DFT (r2SCAN) gives Mn4Fe8CoNi3 (No. 107) a total magnetic moment per atom of 2.50 μ_B/atom. DFT-PBEsol gives a Fe substitutional on Cu (site 1 of 5) in Cu7Zn (No. 10) (substituted fraction x = 1/28) a mean density of states in a window of roughly ±0.4 eV centred on E_F of 0.365 states/eV per atom, an electron spin polarization in an energy window around E_F of -14.28 %, a total spin magnetic moment of the cell of 2.248 μ_B and a largest on-site spin moment of 2.301 μ_B. DFT-PBE predicts that a Sb substitutional on Ta in a sheet of TaSe2 (tantalum(IV) selenide) (dopant: Sb, 8.33%) has a vertical height h between the lowest and highest atoms of 3.444 Å, an average nearest-neighbor distance at the 6-coordinate dopant site of 2.812 Å and a relative change in area per atom of 2.064 %. DFT-PBEsol predicts that the (001) surface plane of AuAl (No. 62) (6.3 Å thick) has an E_surf of 1.30 J m-2.